Simulation summary

1. Ba2ZrSnO6 (P4/mmm), +1% biaxial strain in the (001) plane, other dimensions held: DFT (PBEsol) lowest optical-branch frequency at the BZ center (negative for an imaginary mode) 81.59 cm-1
2. AgMgAsS3 (Cc): MACE-MPA-0 (machine-learned potential) lowest optical-branch frequency at the BZ center (negative for an imaginary mode) 42.89 cm-1
3. InGaS2 (P-6m2): PBE+D3(BJ) lowest optical-branch frequency at the BZ center (negative for an imaginary mode) 26.36 cm-1
4. YScBN3 (Imm2): DFT (PBEsol) lowest optical-branch frequency at the BZ center (negative for an imaginary mode) -730.6 cm-1
5. W3HfO8 (P2/m): PET-OMAD-S (machine-learned potential) lowest optical-branch frequency at the BZ center (negative for an imaginary mode) 77.84 cm-1
6. MgCuP (Pnma), +2% biaxial strain in the (100) plane, other dimensions held: SevenNet-l3i5 (machine-learned potential) lowest optical-branch frequency at the BZ center (negative for an imaginary mode) 56.15 cm-1
7. Li3Sb (Fm-3m), on the lattice of Li3Bi: DFT-LDA lowest optical-branch frequency at the BZ center (negative for an imaginary mode) 150.3 cm-1
8. B2NP (P3m1): DFT (PBEsol) lowest optical-branch frequency at the BZ center (negative for an imaginary mode) 266.3 cm-1
9. AuInTe2 (P3m1): PET-OMat-S (machine-learned potential) lowest optical-branch frequency at the BZ center (negative for an imaginary mode) 21.72 cm-1
10. Ge3Si5 (Amm2): DFT (PBEsol) lowest optical-branch frequency at the BZ center (negative for an imaginary mode) 73.95 cm-1
11. InBP2 (P-4m2): DFT (PBE) lowest optical-branch frequency at the BZ center (negative for an imaginary mode) 115.6 cm-1
12. WAl3 (I4/mmm): DFT (r2SCAN) lowest optical-branch frequency at the BZ center (negative for an imaginary mode) 193.3 cm-1
13. SnGeHfZrO6 (R3m): MACE-MPA-0 (machine-learned potential) lowest optical-branch frequency at the BZ center (negative for an imaginary mode) 67.40 cm-1
14. TaS2, sheet: DFT (PBEsol) lowest optical-branch frequency at the BZ center (negative for an imaginary mode) 223.2 cm-1
15. CuAu-ordered AlGaN2 (P-4m2), -1% biaxial strain in the (001) plane: PET-MAD-S 1.6+D3(BJ) (machine-learned potential) lowest optical-branch frequency at the BZ center (negative for an imaginary mode) 261.1 cm-1
16. SrLaAuSi3 (Amm2): PET-MAD-S 1.6 (machine-learned potential) lowest optical-branch frequency at the BZ center (negative for an imaginary mode) 49.67 cm-1
17. CuMg (Pm-3m), +0.75% shear strain between [001] and [110]: DFT (r2SCAN) lowest optical-branch frequency at the BZ center (negative for an imaginary mode) 237.1 cm-1
18. Na6Cl5Br (Cmmm), -1.5% biaxial strain in the (010) plane, other dimensions held: DFT (PBE) lowest optical-branch frequency at the BZ center (negative for an imaginary mode) 60.47 cm-1, direction-averaged optical dielectric constant 2.568, n∞ (orientational average) 1.603
19. GaTe, sheet, on the lattice of GaSe: DFT (PBE) lowest optical-branch frequency at the BZ center (negative for an imaginary mode) 41.85 cm-1
20. Mg4SSe2Te (P3m1): MACE-MPA-0 (machine-learned potential) lowest optical-branch frequency at the BZ center (negative for an imaginary mode) 22.52 cm-1
21. Si-XII, +1% biaxial strain in the (0001) plane: SCC-DFTB (tight binding) lowest optical-branch frequency at the BZ center (negative for an imaginary mode) 137.3 cm-1
22. InGaAsSb (R3m): DFT (PBE) lowest optical-branch frequency at the BZ center (negative for an imaginary mode) 42.34 cm-1
23. SnGe4Se2Te3 (I4mm): PET-OMat-S (machine-learned potential) lowest optical-branch frequency at the BZ center (negative for an imaginary mode) -101.2 cm-1
24. BaSrNBr (R3m): PET-MAD-S 1.6 (machine-learned potential) lowest optical-branch frequency at the BZ center (negative for an imaginary mode) 68.96 cm-1
25. Ge2Ta2O7 (Fd-3m): MACE-MPA-0 (machine-learned potential) lowest optical-branch frequency at the BZ center (negative for an imaginary mode) -310.0 cm-1
26. ZnAl2 (I4/mmm), at 4 GPa: DFT (PBE) lowest optical-branch frequency at the BZ center (negative for an imaginary mode) 115.5 cm-1
27. SnSi3 (P-4m2), +3% biaxial strain in the (001) plane: PET-OMat-S (machine-learned potential) lowest optical-branch frequency at the BZ center (negative for an imaginary mode) 106.5 cm-1
28. anatase-type ZrO2 (I41/amd): DFT (PBEsol) lowest optical-branch frequency at the BZ center (negative for an imaginary mode) 121.8 cm-1, direction-averaged optical dielectric constant 4.476, n∞ (orientational average) 2.116, Δn (ne − no) -0.048; vs experimental value: ZrO2 (baddeleyite, P21/c): size of the birefringence 0.07 (greatest minus least index); ZrO2 (phase not stated): electronic permittivity 4.8 (from refractive index squared), refractive index 2.2 (mean index)
29. Pb3MgNb2O9 (P-3m1): BLYP lowest optical-branch frequency at the BZ center (negative for an imaginary mode) -96.68 cm-1
30. D022 NbGa3, at 15 GPa: DFT (PBE) lowest optical-branch frequency at the BZ center (negative for an imaginary mode) 110.5 cm-1
31. YTiO3 (Pm-3m): DFT (PBEsol) lowest optical-branch frequency at the BZ center (negative for an imaginary mode) -113.3 cm-1
32. Ge4SSe3 (P4/mmm): DFT (PBE) lowest optical-branch frequency at the BZ center (negative for an imaginary mode) -127.0 cm-1